DFT results

When FeN (iron mononitride) (No. 216) is calculated with r2SCAN meta-GGA, the μ_0M is 0.00 T and the energy of the lowest non-ferromagnetic order relative to the ferromagnetic state is -261 meV per magnetic atom.
When Sr2TiReO6 (I4/m) is calculated with r2SCAN meta-GGA, the μ_0M is 0.00 T, the magnitude of the spin polarisation of the Fermi-level density of states is 0.0 % and the energy of the lowest non-ferromagnetic order relative to the ferromagnetic state is -191.6 meV per magnetic atom.